Calculated properties

1. ordered Mg0.2Zn0.8Se0.8Te0.2 (space group Cm, No. 8): mBEEF (remark: doubtful: it includes the strain energy of another functional's geometry) energy of formation -0.8 eV/atom
2. PdNiSn (space group P21/m, No. 11), (100) slab, film thickness 7.7 Å: PBEsol density of states within about 0.2 eV of the Fermi level 0.644 states/eV per atom
3. InMnTiS3 (space group Cmcm, No. 63), neutral In self-interstitial, 36-atom supercell: r2SCAN (remark: not the ground state; doubtful) density of states within about 0.4 eV of the Fermi level 0.400 states/eV per atom, spin polarisation near the Fermi level -30.32 %, net spin moment of the cell 15.2 μB, largest spin moment on one atom 3.481 μB
4. D019 Ti3Sn, Pb on the Sn site, substitution level 1/6: r2SCAN lattice constant a 5.903 Å, lattice constant c 4.759 Å, mean distance from the doped site to its 12 nearest neighbours 2.973 Å, change in volume per atom 0.525 %
5. MoNi5 (space group P-62m, No. 189), vanadium on the Mo site, substitution level 1/6: OFR2 density of states within about 0.4 eV of the Fermi level 1.149 states/eV per atom
6. Li2TlAsSe4 (space group I-42m, No. 121): PBEsol (remark: doubtful) static permittivity 16
7. Mo3VS6Se2 (space group P3m1, No. 156): r2SCAN+D3(BJ) density of states within about 0.4 eV of the Fermi level 0.125 states/eV per atom, spin polarisation near the Fermi level -41.18 %, largest spin moment on one atom 0.943 μB
8. B6Sb (space group R-3m, No. 166): PBEsol hole mass (harmonic mean over directions) 0.518 m_e
9. Ta2CoSi2 (space group C2/m, No. 12), Ni on the Co site, substitution level 1/6: r2SCAN lattice constant a 9.574 Å, lattice constant b 3.667 Å, lattice constant c 9.031 Å, mean distance from the doped site to its 4 nearest neighbours 2.233 Å, change in volume per atom 0.140 %
10. Pd5Ni (space group P4/mmm, No. 123), (101) slab, film thickness 5.3 Å: r2SCAN net moment 0.5 μB/atom
11. Ta3Te4 (space group P63/m, No. 176), (0001) slab, film thickness 3.6 Å: MACE-MPA-0 (machine-learned potential) surface energy 0.4 J/m2
12. Ta2Co6B (space group Fm-3m, No. 225), N on the B site, substitution level 1/4: r2SCAN density of states within about 0.4 eV of the Fermi level 0.494 states/eV per atom, net spin moment of the cell 0.067 μB, largest spin moment on one atom 0.616 μB
13. β-Al2TiO5 (space group Cmcm, No. 63), Zn on the Al site, substitution level 1/12: r2SCAN+D3(BJ) substitution energy 6.4 eV
14. Al2NP (space group P3m1, No. 156), neutral vacancy on the N sublattice (site 1 of 2), 32-atom supercell: r2SCAN+D3(BJ) (remark: doubtful) net spin moment of the cell 0.998 μB
15. Tl2Cu2ZrS4 (space group C2/m), (010) surface, 5.6 Å film: LDA electron affinity 3.8 eV
16. ordered BaAl1.5Ga0.5Se4 (space group Pm, No. 6): r2SCAN hole mass (harmonic mean over directions) 0.857 m_e, shear modulus (Hill average) 17.76 GPa, Young's modulus (Hill average) 44.60 GPa, energy of mixing from BaGa2Se4 and BaAl2Se4 in the Cccm structure 0.896 meV/atom, Poisson's ratio (Hill average) 0.256, longitudinal speed of sound in a polycrystal 3.554 km/s